Calculated properties

Compound; Space group; Functional; Mean nearest-neighbour (NN) distance of hafnium for a coordination number of 12 [Å]
Ga₃HfTl₆Zr₂; Fmmm, No. 69; GGA-PBEsol; 3.123